Calculated properties

SiO₂(0001) (α-quartz, bare, siloxane termination), reaction H2S → SH* + H* (dissociative adsorption), simulation cell of area 1.44 nm² by rev-vdW-DF2//r²SCAN+rVV10 (remark: not checked against measurements) -> reactant Ead (negative for exothermic adsorption) -0.17 eV
amorphous In-Zn-O with In:Zn = 5:1, In atom (bonded to 6 O at 2.11 to 2.59 Å), pristine structure from quench run 1 by LAK on r²SCAN geometries (remark: such values missed their lab check, which had only other elements; a learned potential made the glass) -> ¹¹⁵In nuclear quadrupole coupling constant (C_Q) -201 MHz
CpH adsorbed on Si-terminated HfSi(210) (axes b < c < a) by detailed balance with unit sticking on optB88-vdW//rev-vdW-DF2 (remark: the same calculation in rev-vdW-DF2 missed its lab check on binding energies) -> log10 of the thermal desorption rate constant k_des in s⁻¹ at 200 °C 6.3, log10 of the thermal desorption rate constant k_des in s⁻¹ at 300 °C 8.3, log10 of the thermal desorption rate constant k_des in s⁻¹ at 400 °C 9.7
CrB-type VB by rev-vdW-DF2 -> nearest-neighbour B-B distance 1.787 angstrom, d_min(B-V) 2.227 angstrom, nearest-neighbour V-V distance 2.677 angstrom
SiCl₃CH₂CHCH₂ adsorbed on the Ni/Si-terminated NiSi(111) surface by rev-vdW-DF2 (remark: this method missed its lab check on binding energies) -> Gibbs adsorption energy within the harmonic approximation at 200 °C and 10 Pa -0.28 eV, Gibbs adsorption energy within the harmonic approximation at 300 °C and 10 Pa 0.03 eV, Gibbs adsorption energy within the harmonic approximation at 400 °C and 10 Pa 0.34 eV
5-atom Cu cluster on Ru(0001), with a full layer of H in fcc hollows, without surface reaction by GGA-PBEsol (remark: the same calculation in r2SCAN+rVV10 missed its lab check) -> energy of the heaped or upright form less the flat-lying form 0.15 eV
monoclinic HfO₂ (No. 14), In–vacancy defect pair (In_Hf–Va_O), on O bonded to 3 Hf at 2.08 Å on average, magnetization 1 μB per cell at charge 0 and 0 μB per cell at charge -1 by HISS (remark: one charge is never the lowest (negative U); one vibration describes it poorly; such values missed their lab check) -> Huang–Rhys factor in charge state 0, starting from the geometry of charge state -1 75, effective vibrational energy ħΩ of the charge 0 state along the 0/-1 configuration coordinate 18 meV, Huang–Rhys factor in charge state -1, starting from the geometry of charge state 0 77, effective vibrational energy ħΩ of the charge -1 state along the 0/-1 configuration coordinate 18 meV, free-to-bound emission linewidth at 0 K (electron capture in charge state 0) 0.45 eV
gas-phase dissociative electron attachment e⁻ + SiH(OEt)2 → Si(OEt)2 + H⁻ by ωB97M-V//ωB97X-D3(BJ) (remark: not checked against measurements) -> thermochemical onset at 0 K 0.79 eV
RuAl (Pm-3m), Ti on Ru's site by r²SCAN -> Bader charge on Ti 1.25 e, μ(Ti) 0.0 μ_B, relaxation volume 5.1 Å³, d_min(Ti-Al) 2.73 angstrom, d_min(Ti-Ru) 2.85 angstrom
GeH₂(GeH₃)-H oxidation at the Ge-H bond (Ge cluster model, oxidant: AcOOH, solvent: water), one-step oxidation, [etchant] = 1 M, 3 extra explicit H2O by PBE0-D3(BJ)/SMD//B3LYP-D4 (remark: this method missed its lab check) -> free energy of the pre-reaction complex with respect to the isolated reactants at 25 °C 21.7 kJ/mol, free energy of activation relative to isolated reactants at 25 °C for germanium–oxygen and hydrogen–oxygen bond formation with germanium–hydrogen and oxygen–oxygen bond cleavage and transfer of 2 H 100.4 kJ/mol, relative Gibbs energy of the post-reaction complex (25 °C, separated reactants as zero) -338.6 kJ/mol
Mo (No. 229), interstitial H at the 1/2⟨111⟩ edge dislocation, Burgers vector b = 1/2⟨111⟩, ξ = ⟨112⟩, glide on (110), linear defect density of 1 per 7.7 Å by GGA-PBEsol -> H nearest-neighbour distance in bulk 1.83 angstrom, Löwdin charge of H in the bulk -0.13 e
β-Si₃N₄, C at an interstitial site (Cᵢ), charge +3, spin 1/2, about Cs symmetry, nucleus: Si with 4 N at 1.70 to 1.86 Å, 2.83 Å from the atom with the most spin, mean of 2 alike by r²SCAN on HSE06 geometries -> Voronoi spin population of the atom 0.013 electrons
the gas-phase dissociative electron attachment e⁻ + MoO2ClBr → MoOClBr⁻ + O by r²SCAN-D4//ωB97X-D3(BJ) (remark: not checked against measurements) -> thermochemical onset at 0 K 4.46 eV
antipolar o-Hf₀.₅Zr₀.₅O₂ (010) film (Pbca, freestanding, 6 cation layers thick), indexing basis (a, b, c) = (10.0, 5.2, 5.1) Å, interleaved Hf and Zr planes, ε∥ = -3% (biaxial), both faces bare by r²SCAN on r²SCAN+rVV10 geometries (remark: not checked against measurements) -> specific surface energy (mean of both faces, relative to the equally strained crystal) 1.9 J/m², total energy minus that of the strain-free bulk P21/c structure 609.3 meV per cation, E_rel of the parent bulk at equal strain (ref. unstrained bulk m-phase, P21/c) 130.3 meV per cation, magnitude of the vacuum-level offset between the two faces 0.02 eV
amorphous In-Ga oxide (In:Ga = 3:1), O atom (neighbours Ga at 1.82 Å (which has 4 O), In at 2.10 Å (6 O), In at 2.21 Å (6 O); 2.4 Å from the defect) at interstitial H (charge -1; as H on metal; nearest metals In at 1.8 Å, In at 2.0 Å, Ga at 2.4 Å, In at 2.9 Å and In at 3.5 Å) by LAK on r²SCAN geometries (remark: such values missed their lab check; a learned potential made the glass; usually not the lowest form at this charge; includes a lasting rearrangement of the glass) -> C_Q(¹⁷O) 5.17 MHz, η (EFG) 0.54
GaN, Fe at an interstitial site (Feᵢ), charge +2, spin 2, about Cs symmetry, nucleus: Ga with 4 N at 1.93 to 1.98 Å, 4.06 Å from the atom with the most spin, mean of 2 alike by DD-PBE0 on HSE06 geometries -> ⁶⁹Ga quadrupole coupling constant 17.3 MHz, Voronoi spin population of the atom 0.013 electrons
one phosphorus atom incorporated substitutionally on the tantalum sublattice 3.3 Å beneath the epsilon-TaN(101̄1) surface terminated by nitrogen by rev-vdW-DF2 -> height of the phosphorus atom over the uppermost atoms of the pristine surface -2.89 angstrom, off-site displacement of P 0.53 angstrom, nearest-neighbor P–N distance 1.77 angstrom, P Bader charge 1.50 e, maximal displacement magnitude among host atoms 0.40 angstrom
CaRh₂Ge₂ (No. 139) by r²SCAN + Boltzmann transport (remark: this method missed its lab check) -> a-axis phonon-limited resistivity at 295 K 16.8 micro-ohm cm, ρc(295 K), phonon-limited 8.78 micro-ohm cm, direction-averaged phonon-limited resistivity at 295 K 12.9 micro-ohm cm
gaseous bis(trimethylsilyl)tellurium (Te(SiMe3)2), C atom (bonded to 3 H and Si; one of 6 alike), isolated molecule by r²SCAN ΔSCF on r²SCAN+rVV10 geometries (remark: its lab check passed, but lacked some of these elements) -> EB(C 1s) (E_vac = 0, calibrated to one experimental line) 289.74 eV, ΔBE(C 1s) vs. gas-phase CH₄ (reference C bonded to 4 H) -1.10 eV, ΔBE_initial(C 1s) vs. C bonded to 4 H in CH₄(g) 0.02 eV, final-state relaxation contribution to the C 1s chemical shift from carbon bonded to 4 hydrogen atoms in the free CH₄ molecule -1.12 eV
amorphous multicomponent oxide with In, Ga and Zn cations in a mole ratio of 3:1:2, O atom (bonded to 1 In, 1 Ga and 1 Zn at 1.92 to 2.05 Å), pristine structure from quench run 5 by r²SCAN with semicore states (remark: such values missed their lab check; a learned potential made the glass) -> C_Q(¹⁷O) 4.46 MHz
amorphous Ta₂O₅ with 4.7 OH/nm², reaction O-H* + Mo(NMe2)4 → O-Mo(NMe2)3* + HNMe2 (with further changes of bonds; Mo(NMe2)4 = tetrakis(dimethylamido)molybdenum), supercell area of 1.27 nm² by rev-vdW-DF2//r²SCAN+rVV10 (remark: not checked against measurements; one patch of a glass that a learned potential made; other bonds change too; the slab has a lower form) -> reaction energy from the separated reactants to the separated products -2.02 eV
wurtzite GaN with Mg on 25% of the cation sites and Ge on 25% of the cation sites, stress-free, one quasi-random Ga24Mg12Ge12N48 cell, single domain by HSE (remark: not checked against measurements) -> elastic stiffness constant C11 317 GPa, elastic stiffness constant C12 119 GPa, elastic stiffness constant C13 93 GPa, elastic stiffness constant C33 332 GPa, elastic stiffness constant C44 91 GPa
beta-Ga₂O₃ (C2/m) containing 1.6×10²¹ hydrogen atoms per cubic centimeter in place of 2.78% of its oxygen atoms, neutral dopant in a periodic supercell, site coordinated by 3 Ga (1 tetrahedral), undoped r2SCAN lattice parameters, Cs site symmetry, without SOC by TASK on r²SCAN geometries (remark: not checked against measurements; another form is close in energy, and other methods may prefer it; the mass is rough, as the band is strongly mixed) -> ratio of doped to pristine band group velocity at the Fermi level, with supercell folding corrected for 0.75
4H-SiC (P63mc), interstitial Ta, 4H polytype, charge 0, spin 1/2, about C3v symmetry, nucleus: C with 4 Si at 1.86 to 1.88 Å, 3.72 Å from the atom with the most spin, mean of 3 alike by HSE -> A_iso(¹³C) 9.42 MHz, axial component b of the carbon-13 hyperfine tensor (A∥ = a + 2b) 0.57 MHz, Voronoi spin population of the atom 0.006 electrons, s-projected spin magnetization within the atom's PAW sphere 0.001 electrons, net p-electron spin within the atom's projector augmented-wave sphere 0.003 electrons